First-principles data

| Crystal | Case | Functional | Remark | Lowest formation energy plus long-range migration barrier (charge +1) [eV] |
|---|---|---|---|---|
| interstitial H in amorphous In-Ga-Mg oxide (In:Ga:Mg = 1:1:1) | 154-atom sample no. 2, Fermi level at the conduction band minimum, against ½H2 | HSE06 (relaxed in HSE06) | a learned potential made the glass; the activation energy is too high, to judge by measurements on In-Ga-Zn oxides | 0.64 |
| hydrogen interstitial defect in a-In-Sn-O, In/Sn = 5/1 | 155-atom cell, configuration 4, Fermi energy at the conduction band edge, ½H2 reference | HSE06 | a learned potential made the glass; the activation energy is too high, to judge by measurements on In-Ga-Zn oxides | -0.37 |
| H at an interstitial site in amorphous In-Ga-Zn oxide (In:Ga:Zn = 3:1:2 at. ratio) | 168-atom cell, configuration 3, Fermi energy at the conduction band edge, ½H2 reference | HSE06 | a learned potential made the glass; the activation energy is too high, to judge by measurements; corrected for the glass's own relaxation | 0.07 |
| H at an interstitial site in amorphous In-Ga-Zn oxide (In:Ga:Zn = 4:1:1 at. ratio) | 174-atom cell, configuration 2, Fermi energy at the conduction band edge, ½H2 reference | HSE06 | a learned potential made the glass; the activation energy is too high, to judge by measurements | 0.04 |
| H interstitial defect in a low-density amorphous InGaZnO4 network (5.53 g cm⁻³) | 168-atom cell, configuration 8, Fermi energy at the conduction band edge, ½H2 reference | r2SCAN | a learned potential made the glass; the activation energy is too high, to judge by measurements | 0.17 |
| H_i in a-InGaSnZnO (In:Ga:Sn:Zn = 2:1:1:2) | 145-atom cell, configuration 3, Fermi energy at the conduction band edge, ½H2 reference | HSE06 | a learned potential made the glass; the activation energy is too high, to judge by measurements on In-Ga-Zn oxides | 0.11 |
| H at an interstitial site in a-SnO2 | 156-atom cell, configuration 4, Fermi energy at the conduction band edge, ½H2 reference | DD-PBE0 | a learned potential made the glass; the activation energy is too high, to judge by measurements on In-Ga-Zn oxides | -0.46 |
| interstitial H in amorphous In2O3 (in cells of 150 atoms) | average over samples, Fermi energy at the conduction band bottom, with respect to ½H2 | DD-PBE0 | a learned potential made the glass; the activation energy is too high, to judge by measurements on In-Ga-Zn oxides | -0.12 |
| hydrogen interstitial defect in a-Sn-Zn-O, Sn/Zn = 1/1 | 155-atom cell, configuration 4, Fermi energy at the conduction band edge, ½H2 reference | HSE06 | a learned potential made the glass; the activation energy is too high, to judge by measurements on In-Ga-Zn oxides | -0.02 |
| H at an interstitial site in amorphous In-Ga-Zn oxide (In:Ga:Zn = 3:1:1 at. ratio) | 168-atom cell, configuration 3, Fermi energy at the conduction band edge, ½H2 reference | HISS | a learned potential made the glass; the activation energy is too high, to judge by measurements; corrected for the glass's own relaxation | 0.43 |
| H at an interstitial site in amorphous In-Ga-Zn oxide (In:Ga:Zn = 5:1:6 at. ratio) | 162-atom cell, configuration 2, Fermi energy at the conduction band edge, ½H2 reference | HSE06 (relaxed in HSE06) | a learned potential made the glass; the activation energy is too high, to judge by measurements | -0.13 |
| hydrogen interstitial defect in a-In-Mg-O, In/Mg = 5/1 | 145-atom cell, configuration 2, Fermi energy at the conduction band edge, ½H2 reference | r2SCAN | a learned potential made the glass; the activation energy is too high, to judge by measurements on In-Ga-Zn oxides | -0.13 |
| H at an interstitial site in amorphous In-Ga-Zn oxide (In:Ga:Zn = 3:2:1 at. ratio) | 174-atom cell, configuration 2, Fermi energy at the conduction band edge, ½H2 reference | HISS | a learned potential made the glass; the activation energy is too high, to judge by measurements | 0.33 |
| hydrogen interstitial defect in a-In-Ga-O, In/Ga = 3/1 | 180-atom cell, configuration 2, Fermi energy at the conduction band edge, ½H2 reference | HISS | a learned potential made the glass; the activation energy is too high, to judge by measurements | 0.35 |
| H at an interstitial site in amorphous In-Sn-Zn oxide (In:Sn:Zn = 3:1:2 at. ratio) | 145-atom cell, configuration 2, Fermi energy at the conduction band edge, ½H2 reference | HSE06 (relaxed in HSE06) | a learned potential made the glass; the activation energy is too high, to judge by measurements on In-Ga-Zn oxides | -0.26 |
| H at an interstitial site in amorphous In-Ga-Zn oxide (In:Ga:Zn = 2:1:1 at. ratio) | 171-atom cell, configuration 8, Fermi energy at the conduction band edge, ½H2 reference | HSE06 | a learned potential made the glass; the activation energy is too high, to judge by measurements | 0.09 |
| hydrogen interstitial defect in a-In-Hf-O, In/Hf = 5/1 | 155-atom cell, configuration 1, Fermi energy at the conduction band edge, ½H2 reference | DD-PBE0 | a learned potential made the glass; the activation energy is too high, to judge by measurements on In-Ga-Zn oxides | 0.59 |